Calculations on Al1 Li2 Mn2 Ni1 O8 (space group C2/m) with r²SCAN+U yield a calculated least direct gap of 0.94 eV. With DFT-HSE06, we obtain for B1 H1 Mg1 O2 (space group C2) a calculated least direct gap of 6.41 eV. Calculations on CuO (space group P42/mmc) with DFT-HSE06 yield a calculated least direct gap of 3.09 eV. Calculations on N4 P2 S1 Si1 (space group Pc) with r²SCAN+rVV10 yield a calculated least direct gap of 3.30 eV. With DFT-r2SCAN, we obtain for CoTe (space group F-43m) a calculated least direct gap of 0.90 eV. Calculations on tungsten aluminum silicide (W2Al4Si) (space group C2/m) with DFT-r2SCAN yield a calculated least direct gap of 0.21 eV. With r²SCAN+rVV10, we obtain for Gd2SnO4 (space group Pnma) a calculated least direct gap of 2.83 eV. Calculations on tungsten sulfide (WS2) (space group P-62c) with r²SCAN+rVV10 yield a calculated least direct gap of 1.52 eV. In experiments on WS2 (phase not stated), the smallest direct gap is 1.93 eV (single crystal, 5 K, exciton transition at K point, optical absorption). Calculations on Al3 Ga4 H4 K8 Mn1 O20 (space group P1) with DFT-HSE06 yield a calculated least direct gap of 1.68 eV and a calculated band gap with spin-orbit coupling of 1.61 eV. With DFT-HSE06, we obtain for gallium ruthenium oxide (GaRuO4) (space group P2_12_12) a calculated least direct gap of 1.54 eV and a density of 6.44 g/cm³. With DFT-HSE06, we obtain for Ge1 O1 (space group Pnma) a calculated least direct gap of 2.38 eV and a calculated band gap with spin-orbit coupling of 1.84 eV. Calculations on O1 S3 V2 (space group P2_1/m) with DFT-r2SCAN yield a calculated least direct gap of 0.21 eV. Calculations on B2 C4 Mg1 (space group C2/c) with DFT-HSE06 yield a calculated least direct gap of 0.38 eV. With r²SCAN+U, we obtain for barium copper oxide (BaCuO2) (space group P6/mmm) a calculated least direct gap of 0.92 eV. Calculations on tin sulfide (SnS3) (space group P1) with r²SCAN+rVV10 yield a calculated least direct gap of 1.03 eV. With DFT-HSE06, we obtain for Al3 B2 O16 Si2 V3 (space group P1) a calculated least direct gap of 2.91 eV, a density of 4.24 g/cm³ and an energy above competing phases of 100 meV/atom. Calculations on zinc zirconium oxide (Zn3ZrO5) (space group Pc) with DFT-r2SCAN yield a calculated least direct gap of 2.29 eV. With DFT-r2SCAN, we obtain for yttrium gallium nitride (YGa4N5) (space group Cmc2_1) a calculated least direct gap of 2.48 eV. Calculations on Ag1 Cu1 Ge1 Te4 Zn1 (space group I-4) with DFT-HSE06 yield a calculated least direct gap of 0.37 eV and a calculated band gap with spin-orbit coupling of 0.13 eV. With r²SCAN+U, we obtain for barium chromium oxide (BaCrO4) (space group R-3m) (NM calculation) a calculated least direct gap of 3.11 eV. Experimentally, BaCrO4 (Pnma) has a band gap of 2.6 eV. Calculations on gold scandium chromium sulfide (Au2ScCrS4) (space group C2/c) with DFT-HSE06 yield a calculated least direct gap of 1.85 eV. With DFT-HSE06, we obtain for Be2 N3 P1 (space group Cmc2_1) a calculated least direct gap of 6.49 eV, a density of 3.25 g/cm³ and an energy above competing phases of -160 meV/atom. With HSEsol, we obtain for K3SmSb2 (space group Ibam) (remark: 4f levels left out) a calculated least direct gap of 1.77 eV and a calculated band gap with spin-orbit coupling of 1.67 eV. Calculations on strontium scandium titanium sulfide (SrSc2TiS6) (space group P-3m1) with DFT-r2SCAN yield a calculated least direct gap of 0.94 eV. Calculations on strontium yttrium phosphide (Sr3Y2P4) (space group Pnma) with DFT-r2SCAN yield a calculated least direct gap of 0.09 eV. With r²SCANh, we obtain for palladium titanium oxide (PdTiO4) (space group P2/c) a calculated least direct gap of 1.76 eV, a calculated band gap with spin-orbit coupling of 1.57 eV, a density of 5.88 g/cm³ and an energy above competing phases of 58 meV/atom. Calculations on Cl1 P4 S24 Sc3 Si2 Zr3 (space group P1) with DFT-HSE06 yield a calculated least direct gap of 2.20 eV. Calculations on Ga1 Ni1 S4 Sb1 (space group Pmc2_1) with r²SCAN+rVV10 yield a calculated least direct gap of 0.65 eV. Calculations on zinc gold indium oxide (Zn3AuInO5) (space group P3m1) with DFT-HSE06 yield a calculated least direct gap of 2.28 eV and a calculated band gap with spin-orbit coupling of 1.05 eV. With DFT-HSE06, we obtain for ZnSO3·5H2O (space group P1) a calculated least direct gap of 6.32 eV. Calculations on lanthanum oxide (LaO2) (space group Cmcm) with DFT-HSE06 yield a calculated least direct gap of 1.16 eV. With DFT-HSE06, we obtain for Ti3SiO8 (space group P21/c) a calculated least direct gap of 3.33 eV, a density of 4.30 g/cm³ and an energy above competing phases of 104 meV/atom.